Mo2Rh3 in No. 164, external pressure of 20 GPa | WC | DOS within ~0.2 eV of EF: 1.216 states/eV per atom